Simulation summary

crystal & symmetry & system & functional & remark & result \\
\hline
Mg$_{2}$CdSe$_{3}$ & Cc & - & PET-OMAD-S+D3(BJ) (machine-learned potential) & - & ΔH$_{f}$ -0.94 eV per atom \\
Fe$_{5}$WSi$_{4}$(1 1 0) slab & P4/mmm & 7.7 Å thick film & MACE-MPA-0 (machine-learned potential) & - & γ$_{surf}$ 1.99 J m-2 \\
Y2IrNiAl & Imm2 & neutral Ir vacancy, 30-atom cell, from the pure elements & MACE-MPA-0 (machine-learned potential) & - & ΔE$_{f}$ 2.67 eV \\
TiW & R3 & - & vdW-DF3-opt2 & doubtful: the average over energy may be far from the value at the Fermi level itself, and can even change the other way & DOS near E$_{F}$ (about ±0.4 eV) 1.091 states/eV per atom \\
AgHg$_{2}$InS$_{4}$(0 1 0) slab & Cm & 10.3 Å thick film & HSE & - & ionization potential 6.24 eV \\
Mg$_{3}$Ga & Cmcm & - & r²SCAN & - & ΔH$_{f}$ -0.11 eV per atom \\
MgLaSn & I4/mmm & - & SOGGA & doubtful: it includes the strain energy of another functional's geometry & ΔH$_{f}$ -0.65 eV per atom \\
Sc$_{3}$NO$_{3}$(0 1 0) slab & P2$_{1}$/m & 7.8 Å thick film & HSE12 & - & calculated lowest direct band-gap energy E$_{dir}$ 3.243 eV \\
ZrCd(1 0 0) slab & P4/nmm & 9.2 Å thick film & GGA-PBEsol & - & work function 3.62 eV \\
MgYPd$_{5}$P$_{2}$ & P4/mmm & - & HSE & - & DOS near E$_{F}$ (about ±0.4 eV) 0.171 states/eV per atom \\
MnFe$_{3}$Co$_{3}$Pt & P4mm & - & r²SCAN & not the ground state & DOS near E$_{F}$ (about ±0.4 eV) 0.783 states/eV per atom; degree of spin polarisation around E$_{F}$ -59.48 %; maximum local spin moment 3.497 μ_B \\
SrAgCrSe$_{3}$ & P2$_{1}$/m & lead substituting for silver (Pb$_{\mathrm{Ag}}$), on 1 of 4 sublattice sites & r²SCAN & - & lattice constant a 7.827 Å; unit-cell parameter b 3.990 Å; c lattice constant 9.699 Å; mean dopant–neighbour distance over the 8 closest atoms 3.102 Å; ΔV$_{atom}$/V$_{atom}$ 5.598 % \\